DFT results

A Si atom (bonded to O and 3 C) of intact adsorbed SiMe3(OEt) on dried amorphous SiO2, with strained, exposed Si and 1.4 free OH per nm² (coverage 0.69 per nm²) was studied in PBEsol ΔSCF on r2SCAN+rVV10 geometries (remark: its lab check passed, but had no case like this; one small patch, and a learned potential made the glass; the surface is metastable, as it has a lower form), where its BE(Si 2p3/2) relative to E_vac of the surface prior to adsorption (single-line experimental calibration) equals 107.46 eV and its EB(Si 2p3/2) − EB(substrate Si 2p3/2) equals -1.11 eV.
A surface Si atom (bonded to 3 Si, and to O of the adsorbate; level with the adsorbate-free surface's top heavy atom) beside reacted 2,2,6,6-tetramethyl-3,5-heptanedione (enol) (turned into C11H21O2 (with H from the slab, on Si)) on silicon (100) surface in the 2×1 reconstruction with one hydrogen atom bonded to each dimer atom (θ = 0.42 nm⁻²) was studied in PBEsol ΔSCF on r2SCAN+rVV10 geometries (remark: its lab check passed, but had no case like this; other products may be lower), where its BE(Si 2p3/2) relative to E_vac of the surface prior to adsorption (single-line experimental calibration) equals 104.82 eV and its EB(Si 2p3/2) − EB(substrate Si 2p3/2) equals 0.83 eV.
A Si atom (bonded to O and 3 C) of intact adsorbed SiMe3(OMe) on bare Cu(111) (coverage 1.14 per nm²) was studied in RPBE ΔSCF on r2SCAN+rVV10 geometries (remark: its lab check passed, but had no case like this; the hole is probably overscreened in this small cell), where its EB(Si 2p3/2) (EF = 0, calibrated to one experimental line) equals 101.22 eV.
A Si atom (bonded to O and 3 C) of intact adsorbed SiMe3(OH) on amorphous Al2O3 surface with OH at an areal density of 7.2 nm⁻² (θ = 0.90 nm⁻²) was studied in PBEsol ΔSCF on r2SCAN+rVV10 geometries (remark: its lab check passed, but had no case like this; one small patch, and a learned potential made the glass; the surface is metastable, as it has a lower form), where its BE(Si 2p3/2) relative to E_vac of the surface prior to adsorption (single-line experimental calibration) equals 107.00 eV.
Within PBEsol ΔSCF on r2SCAN+rVV10 geometries, a surface Si atom (bonded to 2 Si and 4 Ti, and to Si of the adsorbate; 0.1 Å below the adsorbate-free surface's top heavy atom; one of 2 alike) beside intact adsorbed SiH2Cl2 on bare C54-TiSi2(001) (coverage 0.64 per nm²) (remark: its lab check passed, but had no case like this; the thin slab distorts; the surface is metastable, as it has a lower form; at best metastable, as a reacted form is lower) is found to have an EB(Si 2p3/2) (EF = 0, calibrated to one experimental line) of 99.17 eV and an EB(Si 2p3/2) − EB(substrate Si 2p3/2) of 0.02 eV.
A surface Si atom (bonded to Si and 3 Ge; 1.3 Å below the surface's top heavy atom) of H-terminated Si0.5Ge0.5(100)-(2×1) (one H per dimer atom) was studied in HSE06 ΔSCF on r2SCAN+rVV10 geometries (remark: one random arrangement of the alloy), where its Si 2p3/2 binding energy (referenced to the vacuum level, calibrated to one measured line) equals 103.99 eV and its EB(Si 2p3/2) − EB(substrate Si 2p3/2) equals -0.01 eV.
A Si atom (in ClSi; bonded to Cl, and to 4 W of the surface) of reacted Si2Cl6 (split into ClSi (on W), Cl2Si (on W) and 3 × Cl (on W)) on clean (110) surface of tungsten (θ = 0.88 nm⁻²) was studied in PBEsol ΔSCF on r2SCAN+rVV10 geometries (remark: its lab check passed, but had no case like this; other products may be lower), where its EB(Si 2p3/2) (EF = 0, calibrated to one experimental line) equals 99.69 eV.
A Si atom (in SiH2; bonded to 2 H, and to N of the surface) of the adsorbed product of the step N-SiH3* + H → N-SiH2* + H2 (earlier: SiH3(NiPr2) binds at N-H and loses NiPr2 as HNiPr2) on (0001)-oriented β-Si3N4 with surface concentrations of 6.0 × 10¹⁴ NH2/cm² and 6.0 × 10¹⁴ NH/cm² (θ = 0.67 nm⁻²) was studied in r2SCAN ΔSCF on r2SCAN+rVV10 geometries (remark: its lab check passed, but had no case like this; the product may have lower forms; less sure, as electrons probably drifted into a level that the hole pulls down), where its BE(Si 2p3/2) relative to E_vac of the surface prior to adsorption (single-line experimental calibration) equals 104.73 eV, its EB(Si 2p3/2) − EB(substrate Si 2p3/2) equals 0.06 eV and its final-state term of ΔEB(Si 2p3/2) relative to the substrate peak equals 0.10 eV.
Within RPBE ΔSCF on r2SCAN+rVV10 geometries, a surface Si atom (bonded to 4 Ni and Si, and to S of the adsorbate; level with the adsorbate-free surface's top heavy atom; one of 2 alike) beside adsorbed atomic S on bare NiSi(010), in the setting Pnma, whose b is the shortest axis (coverage 0.89 per nm²) (remark: its lab check passed, but had no case like this; the thin slab distorts; the surface is metastable, as it has a lower form; a bond of the surface opens) is found to have an EB(Si 2p3/2) (EF = 0, calibrated to one experimental line) of 99.63 eV and an EB(Si 2p3/2) − EB(substrate Si 2p3/2) of -0.05 eV.
Within RPBE ΔSCF on r2SCAN+rVV10 geometries, a Si atom (in Cl2Si; bonded to 2 Cl, and to 2 Ru of the surface) of reacted SiHCl3 (split into Cl2Si (on Ru), H (on Ru) and Cl (on Al and Ru)) on bare RuAl(110) (coverage 1.00 per nm²) (remark: its lab check passed, but had no case like this; other products may be lower) is found to have an EB(Si 2p3/2) (EF = 0, calibrated to one experimental line) of 100.26 eV.
Within r2SCAN ΔSCF on r2SCAN+rVV10 geometries, a Si atom (in Cl5Si2; bonded to 2 Cl and Si, and to O of the surface) of the adsorbed product of the step O-H* + Si2Cl6 → O-Si(SiCl3)Cl2* + HCl (SiCl3 = trichlorosilyl) on amorphous InGaZnO4 surface with OH at an areal density of 6.9 nm⁻² (θ = 0.86 nm⁻²) (remark: its lab check passed, but had no case like this; one small patch, and a learned potential made the glass; the surface is metastable, as it has a lower form; the product may have lower forms) is found to have a BE(Si 2p3/2) relative to E_vac of the surface prior to adsorption (single-line experimental calibration) of 107.41 eV.
A Si atom (in C4H12NSi; bonded to 2 C and N, and to N of the surface) of reacted SiMe3(NMe2) (split into C4H12NSi (on Al and N) and CH3 (on Al)) on bare AlN(10-10) (coverage 1.08 per nm²) was studied in HSE06 ΔSCF on r2SCAN+rVV10 geometries (remark: its lab check passed, but had no case like this; other products may be lower), where its BE(Si 2p3/2) relative to E_vac of the surface prior to adsorption (single-line experimental calibration) equals 106.31 eV.